{"formula": "clean W(100) surface", "case": "one impact of a neutral 15 eV He atom, incident along the normal, on a line that passes 1.19 Å from W at the top and 1.11 Å from W 1.5 Å below the top, slab at 0 K", "xc": "r²SCAN molecular dynamics", "remark": "one trajectory, not a mean", "kinetic energy of the remaining atoms at the end of the simulation (109 fs) [eV]": 0.51, "net potential energy gained by the end of the 109 fs simulation [eV]": 0.79, "time-integrated power lost through damping to the surrounding solid at the end of the 109 fs trajectory [eV]": 0.13}